When LiHS (phase not stated) is measured, the formation enthalpy is -254.4 kJ/mol, or -0.8789 eV/atom. We ran r2SCAN+rVV10 on LiHS (P4/nmm) and found that its energy of formation is -0.84 eV per atom.

We ran r²SCAN on a (10-13)-oriented surface of Cu6La2Ba (P6/mmm) and found that its work function is 2.95 eV.

When a (2 1 1)-oriented surface of MoTh2 (I4/mcm) is calculated with r2SCAN+rVV10, the work function is 3.39 eV.

When Al2YGdO6 (Pmn2_1) is calculated with r²SCAN, the density is 6.40 g/cm³, the energy above competing phases is 1 meV/atom and the cohesive energy is 6.84 eV/atom.

When La4N2Te3 (C2/m) is calculated with r²SCAN, the calculated band gap is 1.19 eV.

When EuO(OH) (P21/m) is calculated with r²SCAN, the calculated band gap is 0.25 eV.

We ran GGA-PBEsol on alpha-Zn3BO7P and found that its binding energy of a hydrogen-like donor is 83.49 meV, its orbital radius of a hydrogen-like donor is 8.7 Å and its static permittivity that screens a point charge is 10.3.

We ran GGA-PBE on GaCo2Ge2 (P-3m1) and found that its energy of formation is -0.20 eV per atom.

When TlSbO2 (Cc) is calculated with r²SCAN, the density is 7.09 g/cm³, the energy above competing phases is 104 meV/atom and the cohesive energy is 3.67 eV/atom.

We ran HSE06 level and multiphonon plus radiative capture, with detailed balance on the sodium–sulfur complex in Al30In6N36 and found that its DLTS peak temperature is 703 K.

We ran r²SCAN on fluorite-type MgF2 (Fm-3m) and found that its net moment is 0.00 μB per atom.

When TiCl2 (R-3m) is calculated with HSE06+D3, the net moment is 0.00 μB per atom.